LiV2Te2I (space group Ama2) by the learned potential PET-OMATPES, at its own relaxed structure and not DFT's -> MLIP-relaxed volume 24.64 A^3/atom, MLIP formation energy (MLIP-relaxed structures) -0.732 eV per atom, energy relative to competing phases from a machine-learning potential at its own optimized geometries 121 meV/atom